Computed values

compound & case & theory & remark & result \\
\hline
isolated neutral Rh–I atom pair & spin-polarized (unrestricted), lowest state found & scalar-relativistic LDA & unlike r2SCAN's & net number of unpaired electrons at 0.5 Å 2 \\
isolated neutral Li–Hf atom pair & spin-polarized (unrestricted), lowest state found & scalar-relativistic ωB97M-V & unlike r2SCAN's & net number of unpaired electrons at 0.3 Å 3; net number of unpaired electrons at 0.45 Å 1; net number of unpaired electrons at 1.8 Å 1 \\
an isolated pair of neutral V and Hg atoms & lowest electronic state found, spin-unrestricted & scalar-relativistic r2SCAN & - & net number of unpaired electrons at 1.3 Å 5; net number of unpaired electrons at 1.4 Å 5; net number of unpaired electrons at 1.5 Å 5; net number of unpaired electrons at 1.6 Å 5; net number of unpaired electrons at 1.8 Å 5; net number of unpaired electrons at 2 Å 5 \\
an isolated pair of neutral He and Br atoms & lowest electronic state found, spin-unrestricted & scalar-relativistic r2SCAN & - & net number of unpaired electrons at 1.3 Å 1; net number of unpaired electrons at 1.4 Å 1; net number of unpaired electrons at 1.5 Å 1; net number of unpaired electrons at 1.6 Å 1; net number of unpaired electrons at 1.8 Å 1; net number of unpaired electrons at 2 Å 1 \\